MgPtScSi (#186), -3% axial strain in the [1-100] direction | GGA-PBEsol | strain averaged over the two transverse directions 0.981 %
Ti2Si3C5 (P3m1), +1.6% uniaxial strain along [1-100] | GGA-PBE | strain averaged over the two transverse directions -0.341 %
Li2SrTaNbO7 (I4mm), -1% uniaxial strain along [001] | GGA-PBEsol | strain averaged over the two transverse directions 0.147 %
AsFeMn (#129), +1.5% axial strain in the [110] direction | GGA-PBE | strain averaged over the two transverse directions -0.270 %
OZn, +0.8% axial strain in the [1-100] direction | GGA-PBE | strain averaged over the two transverse directions -0.280 %
BiLi2NbO6 (#146), +0.5% axial strain in the [0001] direction | GGA-PBEsol | strain averaged over the two transverse directions -0.146 %
hexagonal BaTiS3 (P63/mmc), +1% uniaxial strain along [1-100] | GGA-PBE | strain averaged over the two transverse directions -0.235 %
Mo3SeTe7W (#156), -3% axial strain in the [11-20] direction | rev-vdW-DF2 | strain averaged over the two transverse directions 0.589 %
Ruddlesden-Popper Ba2O4Zr (#139), -1.5% axial strain in the [110] direction | GGA-PBE | strain averaged over the two transverse directions 0.426 %
Hg4ZnSe5 (R3m), +1% uniaxial strain along [0001] | GGA-PBEsol | strain averaged over the two transverse directions -0.327 %
F4NaSc (#166), +2.4% axial strain in the [0001] direction | GGA-PBE | strain averaged over the two transverse directions -0.425 %
TaNb3N4 (P-6m2), -1.5% uniaxial strain along [0001] | GGA-PBEsol | strain averaged over the two transverse directions 0.277 %
trigonal Se (#154), +0.8% axial strain in the [11-20] direction | PBE+D3(BJ) | strain averaged over the two transverse directions -0.187 %
hexagonal B2Re (#194), -2% axial strain in the [1-100] direction | GGA-PBEsol | strain averaged over the two transverse directions 0.339 %
FeMgO2 (#166), +1% axial strain in the [1-100] direction | GGA-PBE | strain averaged over the two transverse directions -0.277 %
Mo5Si3 (#193), -3% axial strain in the [0001] direction | r²SCAN | strain averaged over the two transverse directions 0.829 %